Simulation summary

formula, space group, system, functional, remark, result
SnF4 (001), -, "reaction Sn* + 4 F* + 2 PEt3(g) → Sn vacancy + SnF4(PEt3)2(g) at a top Sn atom (originally bonded to 6 F), periodic surface cell, 1.65 nm² in area", RPBE//r2SCAN+rVV10, not checked against measurements, energy change of the overall reaction per etched atom -0.23 eV
monoclinic HfO2, P21/c, "interstitial H atom next to Hf-site In, q = +1, S = 1/2, approximately C1 symmetry", PBEsol on HSE06 geometries, -, N↑ − N↓ summed over all H atoms 0.00 electrons; N↑ − N↓ summed over all Hf atoms -0.03 electrons; N↑ − N↓ summed over all In atoms 0.00 electrons; N↑ − N↓ summed over all O atoms 1.02 electrons
the gas-phase protolysis Pt(MeCp)(CH3)3 + HBr → Pt(MeCp)(CH3)2Br + CH4, -, -, transition-state theory with Eckart tunneling on PBE0-D3(BJ)//ωB97X-D3(BJ), the same calculation in ωB97M-V missed its lab check on rates, log10 of the high-pressure-limit rate constant (cm³ molecule⁻¹ s⁻¹) at 100 °C -25.5; log10 of the high-pressure-limit rate constant (cm³ molecule⁻¹ s⁻¹) at 200 °C -23.0; log10 of the high-pressure-limit rate constant (cm³ molecule⁻¹ s⁻¹) at 300 °C -21.4; log10 of the high-pressure-limit rate constant (cm³ molecule⁻¹ s⁻¹) at 400 °C -20.2
amorphous In-Zn mixed oxide with a molar In-to-Zn ratio of 1:5, -, "O atom (bonded to 4 Zn; 3.78 Å from the defect) at an O vacancy (charge +2; the missing O was bonded to 3 In and 1 Zn; nearest metals In at 2.3 Å, In at 2.4 Å, In at 2.7 Å, Zn at 2.8 Å and Zn at 3.2 Å)", HSE06 on r2SCAN geometries, such values missed their lab check; a learned potential made the glass, oxygen-17 quadrupolar coupling C_Q 1.34 MHz
F/Rh(111) adlayer, -, F coverage of 5.3 atoms/nm², rev-vdW-DF2, this method missed its lab check on pure metals, "average adsorption energy per F atom relative to HF(g) − ½ H2(g), negative if exothermic 0.08 eV"
zinc-blende InP, F-43m, "Be on In's site next to Si on In's site, charge 0, Cs symmetry, local vibrational mode: the 12th highest of 12 found about its light atoms, in a phonon gap", r2SCAN, "its lab check passed, but had no case like this; further local modes may be missing; the cell may be too small", harmonic wavenumber ν̃ 205 cm-1; ω_harm (defect ²⁸Si → ³⁰Si) 203 cm-1
HfZrO4, Pc, "Hf-site Ta next to Hf-site Sc, polar orthorhombic phase, Hf and Zr in alternate (001) planes, charge +1, spin 1/2, about C1 symmetry, nucleus: O with 2 Hf at 2.04 to 2.22 Å and 1 Zr at 2.15 Å, 2.56 Å from the atom with the most spin", HSE06, -, ¹⁷O hyperfine coupling (A_xx + A_yy + A_zz)/3 -16.7 MHz; anisotropic part b of the ¹⁷O hyperfine interaction (A∥ = a_iso + 2b) -16.8 MHz; ¹⁷O nuclear quadrupole coupling e²Qq/h 2.10 MHz; EFG asymmetry parameter η 0.84; ∫(ρ↑ − ρ↓) dV over the atom's Voronoi cell 0.097 electrons; spin-up minus spin-down s occupation in the atom's PAW sphere 0.003 electrons
amorphous In-Ga oxide (In:Ga = 1:1), -, "O atom (bonded to 3 Ga; 3.44 Å from the defect) at interstitial H (charge -1; as H on metal; nearest metals In at 1.8 Å, In at 2.2 Å, In at 2.5 Å, Ga at 3.0 Å and Ga at 3.2 Å)", LAK on r2SCAN geometries, such values missed their lab check; a learned potential made the glass; usually not the lowest form at this charge, oxygen-17 quadrupolar coupling C_Q 5.04 MHz
rutile TiO2 with 2 La for Ti and 1 W for Ti in 16 formula units, -, "lowest arrangement found, stress-free, space group P1", HSE06 on r2SCAN+rVV10 geometries, not checked against measurements; the rutile cell is partly reconstructed; the rutile cell can't hold a distortion that may lower it, calculated bandgap 3.75 eV
W(110) (clean), -, "band of the umbrella of CH3 bonded to C (mixed with the scissor of CH2 bonded to C and Ru; C-C stretch of CH2 bonded to C and Ru; the lower in wavenumber of 2 such; one mode per cell) at the reacting site after the step Ru(dmbd)(CO)3 → Ru(dmbd)(CO)2* + CO* (dmbd = 2,3-dimethylbutadiene), computational cell 1.1 nm² in area", rev-vdW-DF2, not checked against measurements; the product may have lower forms, infrared band strength per cell for out-of-plane polarisation 0.1 km/mol
the reaction N2O* → N2* + O* on Ir(111) precovered with 3.1 acac per nm², -, "1.61 nm² cell, acac: acetylacetonate", r2SCAN+rVV10//rev-vdW-DF2, the same calculation in rev-vdW-DF2 missed its lab check on clean surfaces' barriers; the layer rearranges into a lower form than its reference; the layer has a lower arrangement that the search missed; the search may have missed a lower arrangement of the layer, reverse barrier referenced to the products adsorbed separately 1.79 eV
amorphous In-Ga-Zn oxide (In:Ga:Zn = 3:1:2), -, "O atom (neighbours Ga at 1.84 Å (which has 4 O), Zn at 2.00 Å (4 O), In at 2.25 Å (6 O)), defect-free, quenched sample 5, 1 eV broadening, energy scale calibrated to ZnO's measured peak", LAK with a full core hole on r2SCAN geometries, such values missed their lab check; a learned potential made the glass, X-ray absorption onset E_onset at the O K edge (0.25 Mb criterion) 531.85 eV; centre of gravity of the oxygen K-edge X-ray absorption spectrum over 528–548 eV 538.28 eV; 1st peak energy in O K-XANES (of 2 peaks) 533.9 eV; O K-edge absorption peak energy (2nd of 2 peaks) 541.4 eV
α-cristobalite SiO2(101) slab with 4.9 single Si–OH groups per square nanometer of surface, -, "reaction O-SiH(NMe2)2* + NH3 → O-Si(NH2)(NMe2)2* + H2 (co-reactant's ligand exchange; following O-H* + SiH(NMe2)3 → O-SiH(NMe2)2* + HNMe2; the grafted Si is bonded to one O of the surface), simulation box cross-sectional area: 1.63 nm2", HSE06-D3(BJ)//r2SCAN+rVV10 with a ωB97M-V cluster correction, r2SCAN+rVV10 missed its lab check on barriers; a higher saddle may lie on the way, E(TS) − E(adsorbed reactants) 1.84 eV; relative energy of the TS (separated reactants = 0) 1.20 eV; reverse energy barrier from the product state before desorption 1.39 eV
ZrO2, Pca21, "polar orthorhombic phase (b < c < a), resolved shear on (001) in [010], other stresses zero", r2SCAN, -, d(Zr–O) of the most stretched bond at shear strain γ = 0% 2.263 Å; d(Zr–O) of the most stretched bond at shear strain γ = 1.4% 2.276 Å; d(Zr–O) of the most stretched bond at shear strain γ = 3.5% 2.299 Å; d(Zr–O) of the most stretched bond at shear strain γ = 5.2% 2.322 Å; d(Zr–O) of the most stretched bond at shear strain γ = 6.1% 2.335 Å; d(Zr–O) of the most stretched bond at shear strain γ = 7% 2.348 Å
the gas-phase abstraction SiHCl3 + F → SiCl3 + HF, -, -, ωB97X-D3(BJ), -, "Δ_rS(298 K, 1 bar) 20.7 J/(mol K); ZPE contribution to the enthalpy of reaction 0.1 kJ mol⁻¹"
NiSi, Pnma, "free-standing 3 nm thick (010) film, 18 atomic planes, ordered array of 3.5 N adatoms per nm² on the upper surface, at 300 K, current flow in the [100] direction, resolved by projecting onto atom-centered spheres", r2SCAN, -, "ballistic conductance projected onto layer 6 from the top (Ni + Si), normalized to the total 5.7 %; ballistic conductance projected onto layer 7 from the top (Ni + Si), normalized to the total 5.7 %; ballistic conductance projected onto layer 8 from the top (Ni + Si), normalized to the total 5.6 %; ballistic conductance projected onto layer 9 from the top (Ni + Si), normalized to the total 5.6 %; ballistic conductance projected onto layer 10 from the top (Ni + Si), normalized to the total 5.6 %; ballistic conductance projected onto layer 11 from the top (Ni + Si), normalized to the total 5.7 %"
Si(100)-2×1 with the dangling bond of every dimer atom saturated by one H, -, "etch step (*Si)2(*SiH)Si• + SF6(g) → (*Si)2(*SiH)SiF + SF5(g) (the dangling bond taking F from SF6), simulation box with 1.18 nm² in-plane area", r2SCAN+rVV10, -, final-state length of the newly formed Si–F bond 1.62 Å
bixbyite La2O3, -, "La-site As, Wyckoff 8a site, 6-fold coordinated by O, mean neighbour distance 2.45 Å", HSE06, r2SCAN misplaces the host's 4f levels; the host's gap may be too narrow, charge-state transition level (0/2+) referenced to the VBM 2.07 eV; charge-state transition level (0/2+) under the CBM 2.88 eV
Co(CO)3(NO)_ad on the CoAl(110) facet terminated by both Al and Co and already bearing CO at a surface density of 4.4 nm⁻², -, slab area 0.91 × 10⁻¹⁴ cm² per cell, RPBE//rev-vdW-DF2, the same calculation in rev-vdW-DF2 missed its lab check on clean surfaces, binding energy to the surface (negative if bound) -0.53 eV
amorphous Ga-Zn mixed oxide with a molar Ga-to-Zn ratio of 1:2, -, "O atom (bonded to 3 Ga and 1 Zn; to 3 Ga without the defect; 3.60 Å from the defect) at interstitial H (charge -1; as a hydroxyl; nearest metals Ga at 2.3 Å, Zn at 2.4 Å, Zn at 2.6 Å, Zn at 2.7 Å and Zn at 3.0 Å)", HSE06 on r2SCAN geometries, "such values missed their lab check; a learned potential made the glass; metals trap two of the electrons, and in HSE06 such forms are almost never as stable as charge +1; includes a lasting rearrangement of the glass", oxygen-17 quadrupolar coupling C_Q 3.99 MHz
[Ca(SO4)(OH)(H2O)5]⁻ dissolved in water, -, "distorted pentagonal bipyramidal, singlet, ligand bound by 1 sulfuryl O; ligand, in any protonation state: sulfate", ωB97M-V/SMD//B3LYP-D4 with no outer waters, -, "WBI(Ca–O), ligand sulfuryl group 0.08; lowest Ca–OH2 Wiberg bond index 0.04; largest Ca–water Wiberg bond order 0.07; WBI of the Ca–O(hydroxide) bond 0.05"
amorphous In-Ga-Zn oxide (In:Ga:Zn = 1:1:4), -, "O atom (bonded to 1 Ga and 2 Zn; 3.08 Å from the defect) at interstitial H (charge +1; as a hydroxyl; nearest metals Zn at 2.4 Å, Zn at 2.5 Å, Zn at 2.5 Å, Zn at 2.7 Å and In at 3.2 Å)", r2SCAN, "not checked against measurements; a learned potential made the glass; without the cell's charged background, about 0.2 eV higher per unit of positive charge; with the core hole its sign may differ", initial-state ΔBE(O 1s) vs. the O mean in the defect-free film 0.32 eV; change in the atom's initial-state O 1s binding energy on introducing the defect 0.24 eV
one Zr adatom on unsupported monolayer 1H-MoS2 with both S sites of one vertical column occupied by O, -, -, rev-vdW-DF2 on r2SCAN+rVV10 geometries, the same calculation in r2SCAN+rVV10 missed its lab check; a lower state that displaces an atom of the sheet isn't counted, "depth of the deepest binding site below the free-atom energy (positive if bound) 4.44 eV; most favorable site energy, adatom on the perfect sheet as reference -1.04 eV"
bare amorphous Al2O3, -, "surface Al atom (bonded to 3 O, and to Cl of the adsorbate; 0.2 Å below the adsorbate-free surface's top heavy atom) beside intact adsorbed AlCl3, coverage 0.90 per nm²", r2SCAN on r2SCAN+rVV10 geometries, "one small patch, and a learned potential made the glass; partly dissociated, with a bond stretched by over 18%; a bond of the surface opens", "ground-state partial charge on Al from Bader analysis 2.46 e; net Bader charge of the core-ionized aluminum atom, core-hole charge included 2.86 e"